Calculations on ZrAgInSn in Pmmm with LDA (remark: doubtful: it includes the strain energy of another functional's geometry) yield a ΔE_mix vs. P4/mmm ZrAgIn₂ and P4/mmm ZrAgSn₂ of -19.73 meV per atom.